{"formula": "NiBr2", "case": "S incorporated on the Br sublattice (S_Br) in a sheet, sublattice concentration 1/24", "xc": "r²SCAN+rVV10", "substitution energy [eV]": 1.79}
{"formula": "LaYAl2O6", "sg": "Imm2", "case": "Ge incorporated on the Al sublattice (Ge_Al), sublattice concentration 1/8", "xc": "SevenNet-0 (machine-learned potential)", "substitution energy [eV]": 4.92}